[LAK] ZrWC (P3m1), neutral zirconium antisite on the tungsten site (ZrW), 27-site supercell, all Δμ = 0 relative to the elemental phases (remark: doubtful: it includes the strain energy of another functional's geometry): energy of formation = -0.45 eV
[GGA-PBEsol] ScInN2 (C2/m) (remark: doubtful): direction-averaged hole mass m_h (harmonic mean) = 0.603 m₀
[GGA-PBEsol] Ba4ZrTiSn2O12 (I4/mmm): calculated density = 6.689 g/cm³, mean nearest-neighbor separation = 2.201 Å, unit-cell edge length a = 5.818 Å, c = 16.39 Å, average distance between Ti and its 6 nearest neighbours = 1.991 Å, average distance between Zr and its 6 nearest neighbours = 2.099 Å
[LDA] FeSbAs (Pmn21) (remark: doubtful): average DOS within approximately ±0.2 eV of the Fermi level = 0.334 states/eV per atom
[GGA-PBE] CdHgS2 (P-4m2), neutral mercury vacancy (VHg), 32-site supercell: theoretical largest gap near E_F = 0.548 eV, theoretical occupied-unoccupied gap = 0.000 eV
[GGA-PBEsol] HfZrO4 (I41/a), (110) surface, 7.1 Å film: surface energy per unit area = 1.15 J/m2
[MACE-MPA-0 (machine-learned potential)] (11-20)-oriented Ga2Al2PAs3 surface (R3m), 5.9 Å thin film: surface energy per unit area = 0.64 J/m2
[GGA-PBEsol] (110)-oriented zinc-blende SiGe surface, hydrogen-terminated film, 11.9 Å thick (remark: doubtful: it includes the strain energy of another functional's geometry): surface energy referenced to the bulk and molecular H2 = 0.254 J/m2
[GGA-PBE] (100)-oriented YMnAs2 surface (P4/nmm), 5.8 Å thin film: mean nearest-neighbor separation = 2.619 Å, vertical distance between the film's topmost and bottommost nuclei = 3.977 Å, minimum interatomic distance = 2.374 Å
[MACE-MPA-0 (machine-learned potential)] BaScGa8 (C2/m), (010) surface, 6.9 Å film: surface energy per unit area = 0.57 J/m2
[GGA-PBE] TiWCN (P3m1): average DOS within approximately ±0.4 eV of the Fermi level = 0.352 states/eV per atom, near-E_F spin polarization = -4.40 %, largest local magnetic moment (spin contribution) = 0.473 μ_B
[GGA-PBEsol] (111)-oriented fluorite-type strontium dichloride surface (Fm-3m), 12.0 Å thin film: electron affinity (EA) = 1.98 eV